{"compound": "FeSbO₄", "space_group": "Cmmm, orthorhombic", "method": "r2SCAN+U", "highest phonon frequency [cm-1]": 790, "highest longitudinal phonon frequency at gamma [cm-1]": 765, "mean phonon frequency [cm-1]": 392, "Debye temperature of the mean phonon frequency [K]": 753, "widest phonon gap [cm-1]": 0, "zero point energy [meV/atom]": 73.0}
{"compound": "zinc-blende MnSe", "method": "r²SCAN", "highest phonon frequency [cm-1]": 255, "mean phonon frequency [cm-1]": 151, "Debye temperature of the mean phonon frequency [K]": 289, "widest phonon gap [cm-1]": 19, "zero point energy [meV/atom]": 28.0, "isochoric specific heat at 298 K [J/(g K)]": 0.353, "experiment": "MnSe (cubic, Fm-3m): Debye temperature = 360 K"}